{"compound": "hydroxylated α-Al2O3(0001), with 15.3 bridging OH per nm²", "system": "reaction O-AlMe2* + H2O2 → O-AlMe(OMe)* + H2O (oxidant's insertion; following O-H* + AlMe3 → O-AlMe2* + CH4; the grafted Al is bonded to one O and one OH of the surface), 1.37 nm² cell", "method": "r2SCAN+rVV10", "Bader charge on the reacting Al atom in the transition state [e]": 2.51, "Bader charge on the reacting C atom in the transition state [e]": -0.46, "Bader charge on the reacting H atom in the transition state [e]": 0.62}